Ni$_{2}$Mn$_{3}$V$_{3}$O$_{12}$ (P1, No. 1)
functional: r²SCAN+rVV10
E$_{f}$: -2.2 eV per atom

MnIr$_{4}$Zn$_{2}$Sn (P4/mmm, No. 123)
functional: r²SCAN
E$_{f}$: -0.3 eV per atom

NpAsSe (P21/m)
functional: r²SCAN
E$_{f}$: -1.5 eV per atom

Sc$_{2}$TcO$_{5}$ (C2/m, No. 12)
functional: r²SCAN
E$_{f}$: -3.0 eV per atom

In$_{2}$CrAsTe$_{3}$ (R3m, No. 160)
functional: r²SCAN
E$_{f}$: -0.4 eV per atom

Cs$_{2}$InCrCl$_{6}$ (Cmmm, No. 65)
functional: r²SCAN+U
E$_{f}$: -1.7 eV per atom

BaTi$_{2}$O$_{5}$ (Pmmn, No. 59)
functional: r²SCAN
E$_{f}$: -3.4 eV per atom

Co$_{6}$BeP$_{4}$ (P$\bar{6}$m2, No. 187)
functional: r²SCAN
E$_{f}$: -0.5 eV per atom

FeSO$_{4}$ (P4$_{2}$/mmc, No. 131)
functional: r²SCAN+U
E$_{f}$: -1.5 eV per atom
expt.: FeSO4 (phase not stated): formation enthalpy -220.5 kcal/mol (298 K)

Rb$_{3}$RhO$_{4}$ (I4/mmm, No. 139)
functional: r²SCAN
E$_{f}$: -1.2 eV per atom

MgZr (Pm$\bar{3}$m, No. 221)
functional: r²SCAN
E$_{f}$: 0.1 eV per atom

BaGdMo$_{2}$O$_{6}$ (P$\bar{1}$, No. 2)
functional: r²SCAN+U
E$_{f}$: -2.7 eV per atom

NaAlSiS4 (I-4)
functional: GGA-PBE
E$_{f}$: -1.0 eV per atom

CrPt (P63/mmc)
functional: r²SCAN
E$_{f}$: -0.2 eV per atom

BaMgMo2O8 (C2/c)
functional: HSE
E$_{f}$: -2.4 eV per atom

RaBr$_{2}$ (P$\bar{6}$2m, No. 189)
functional: r²SCAN+rVV10
E$_{f}$: -2.5 eV per atom

InAlSnCl$_{6}$ (Pna2$_{1}$, No. 33)
functional: r²SCAN
E$_{f}$: -1.4 eV per atom

Ag$_{5}$Cl$_{7}$ (P$\bar{1}$, No. 2)
functional: HSE
E$_{f}$: -0.5 eV per atom

ordered Cs$_{0.5}$K$_{0.5}$ClO$_{4}$ (P4, No. 75)
functional: HSE
E$_{f}$: -0.6 eV per atom

Zn3Ga2Te2O12 (C2)
functional: GGA-PBE
E$_{f}$: -1.3 eV per atom

Lu$_{2}$Ru$_{3}$Zn (P6$_{3}$/mmc, No. 194), NM calculation
functional: r²SCAN
E$_{f}$: -0.4 eV per atom

Mg7Zn (C2/m)
functional: r²SCAN
E$_{f}$: 0.0 eV per atom

CaSbO$_{2}$Cl (Cmcm, No. 63)
functional: r²SCAN
E$_{f}$: -2.3 eV per atom

full-Heusler Cu$_{2}$MnIn
functional: GGA-PBE
E$_{f}$: 0.1 eV per atom